First-principles data

Calculations on Ge substituting for Si in B20 CoSi in P213 (1 in 16) with PBEsol (remark: doubtful) yield a ΔE_sub of 1.02 eV.
With PBEsol, we obtain for the Ga_Al defect (6-fold site) in Al3S4 in No. 141 (1 in 12) a ΔE_sub of 0.61 eV.
With MACE-MPA-0 (machine-learned potential), we obtain for the Zn_In defect in BrIn in No. 63 (1 in 12) (remark: doubtful: it relaxed to a cell whose proportions differ from the given one's by over 8%) a ΔE_sub of 1.03 eV.
Calculations on H substituting for F in CaCrF4 in I4/mcm (1 in 16) with r2SCAN yield a ΔE_sub of 4.91 eV.
Calculations on the Ag_Cu defect in chalcopyrite CuGaSe2 (1 in 8) with PBEsol yield a ΔE_sub of 0.32 eV.
With PBE, we obtain for the S_N defect (next to 4 Si) in ordered Ge0.5Si2.5N4 in No. 166 (1 in 16) (remark: doubtful: it includes the strain energy of another functional's geometry) a ΔE_sub of 3.97 eV.
Calculations on the Sb_As defect (next to 4 Al) in Al4As6GaIn in No. 3 (1 in 12) with rSCAN (remark: doubtful: it includes the strain energy of another functional's geometry) yield a ΔE_sub of 0.93 eV.
With PBE, we obtain for the Cd_In defect in InNa3O2 in No. 47 (1 in 4) a ΔE_sub of 0.13 eV.
With r2SCAN, we obtain for Ba substituting for K in K2TaNbO6 in Fm-3m (1 in 8) (remark: doubtful: two programs disagree under PBEsol) a ΔE_sub of -2.28 eV.
Calculations on N substituting for O in IrO2 in P42/mnm (1 in 16) with LDA (remark: doubtful: it includes the strain energy of another functional's geometry) yield a ΔE_sub of 1.48 eV.
With MACE-MPA-0 (machine-learned potential), we obtain for the Ag_Cd defect in Al2CdTe4 in No. 141 (1 in 4) a ΔE_sub of 0.60 eV.
With r²SCAN+SOC, we obtain for the In_Sn defect in C2Ge2Si3Sn in No. 156 (1 in 4) (remark: doubtful: it includes the strain energy of another functional's geometry) a ΔE_sub of -0.51 eV.
With PBE, we obtain for the Se_Cl defect (next to 3 Ca and 3 Sr) in BaCa2Cl2N2Sr in No. 160 (1 in 8) a ΔE_sub of 1.83 eV.
Calculations on Ge substituting for Al in RuCoAl2 in Fm-3m (1 in 16) with PBEsol (remark: doubtful) yield a ΔE_sub of 0.30 eV.
Calculations on a rubidium-on-potassium substitution (20-fold site) in glaserite NaK3S2O8 (substitution level 1/9) with PBEsol yield a ΔE_sub of 0.13 eV.
With LDA, we obtain for In substituting for Al in wurtzite AlN in P63mc (1 in 18) (remark: doubtful: it includes the strain energy of another functional's geometry) a ΔE_sub of 3.73 eV.
With PBEsol, we obtain for Sb substituting for Se in PtSe in P42/mmc (1 in 16) a ΔE_sub of 1.17 eV.
Calculations on the Te_Se defect (5-fold site) in ordered Sb2S1.5Se1.5 in No. 26 (1 in 12) with MACE-MPA-0+D3(BJ) (machine-learned potential) yield a ΔE_sub of 0.46 eV.
With SevenNet-0 (machine-learned potential), we obtain for the Sn_In defect (site 2 of 2) in AlGaIn2N6Sc2 in No. 25 (1 in 4) a ΔE_sub of 0.89 eV.
Calculations on the Ag_Zn defect (site 3 of 4) in ordered Mg0.125Zn0.875O in No. 38 (1 in 14) with revPBE (remark: doubtful: it includes the strain energy of another functional's geometry) yield a ΔE_sub of 3.94 eV.
With PBE, we obtain for I substituting for Te in K2Te in Fm-3m (1 in 8) (remark: doubtful) a ΔE_sub of 0.59 eV.
Calculations on the In_Si defect in ordered TiSi0.5Ge0.5 in No. 47 (1 in 8) with PET-OMat-S (machine-learned potential) yield a ΔE_sub of 1.14 eV.
With r2SCAN, we obtain for the Si_As defect in As2BiMg6Sb in No. 42 (1 in 10) (remark: doubtful: it includes the strain energy of another functional's geometry) a ΔE_sub of 2.15 eV.
With MACE-MPA-0 (machine-learned potential), we obtain for the Mn_Ru defect in half-Heusler RuSbTa (1 in 8) a ΔE_sub of 1.07 eV.